Calculated properties

boundary diffusion of Ir in hcp Ru along the (11-21)[1-100] symmetric tilt boundary by RPBE (remark: the same calculation in r2SCAN missed its lab check) → Ir–V pair migration energy along [1-100] (Ru sites) 1.35 eV, Ir–V pair migration energy along [11-2-6] (Ru sites) 1.37 eV